DFT results

| Formula | Space group | Functional | Calculated Eg,dir − Eg (G0W0, no excitonic effects) [eV] |
|---|---|---|---|
| Li2BeF4 | R-3 | G0W0@r2SCAN | 0.00 |
| Ca₂BeSi₂O₇ | P4̄2₁m, tetragonal | G0W0@r2SCAN | 0.29 |
| Cs₂GeCl₆ (cesium hexachlorogermanate) | Fm3̄m, cubic | G0W0@r2SCAN | 0.00 |
| CsAlMo₂O₈ (cesium aluminum molybdate) | P3̄m1, trigonal | G0W0@r2SCAN | 0.00 |
| CsCaAs | P4/nmm, tetragonal | G0W0@r2SCAN | 0.19 |
| AgScSeS | R3m, rhombohedral | G0W0@r2SCAN | 0.74 |
| Ca₂PCl | R3̄m, rhombohedral | G0W0@r2SCAN | 0.05 |
| K₂CaSnO₄ | P2/m, monoclinic | G0W0@r2SCAN | 0.00 |
| calcium metaborate-I | - | G0W0@r2SCAN | 0.17 |
| titanium dioxide-II | - | G0W0@r2SCAN | 0.09 |
| wurtzite lithium fluoride | - | G0W0@r2SCAN | 0.00 |
| KPH₂ | P2₁/m, monoclinic | G0W0@r2SCAN | 0.00 |
| Ba₃SiO₅ (tribarium silicate) | I4/mcm, tetragonal | G0W0@r2SCAN | 0.03 |
| insoluble anhydrite (calcium sulfate) | - | G0W0@r2SCAN | 0.52 |
| KHSeO3 | P-1 | G0W0@r2SCAN | 0.20 |
| inverse perovskite lithium barium fluoride | - | G0W0@r2SCAN | 0.00 |
| ScAl(SH)₂S₂ | P1, triclinic | G0W0@r2SCAN | 0.10 |
| InReO4F2 | P1 | G0W0@r2SCAN | 0.20 |
| KH₂AsO₄ (potassium dihydrogen arsenate) | Fdd2, orthorhombic | G0W0@r2SCAN | 0.00 |
| double perovskite cesium sodium indium chloride | - | G0W0@r2SCAN | 0.00 |
| normal spinel magnesium orthotitanate | Fd3̄m, cubic | G0W0@r2SCAN | 0.00 |
| LuOF | R-3m | G0W0@r2SCAN | 0.14 |
| Ba₂SrCl₆ | Immm, orthorhombic | G0W0@r2SCAN | 0.12 |
| KAlSi₂S₆ | P1, triclinic | G0W0@r2SCAN | 0.08 |
| Li₃PS₄ (lithium thiophosphate) | I4̄2m, tetragonal | G0W0@r2SCAN | 0.00 |
| LiMg2AlF8 | P312 | G0W0@r2SCAN | 0.00 |
| triclinic K₂Mo₄O₁₃ | - | G0W0@r2SCAN | 0.05 |
| LiBrO₃ | Pnma, orthorhombic | G0W0@r2SCAN | 0.15 |
| MgGaSe2Br | P3m1 | G0W0@r2SCAN | 0.00 |
| Ca₂MgSi₂O₇ (dicalcium magnesium disilicate) | P2₁/c, monoclinic | G0W0@r2SCAN | 0.00 |
| ZrSiO₄ (zirconium silicate) | I4₁/amd, tetragonal | G0W0@r2SCAN | 0.28 |
| alpha-zirconium nitride chloride | Pmmn, orthorhombic | G0W0@r2SCAN | 0.00 |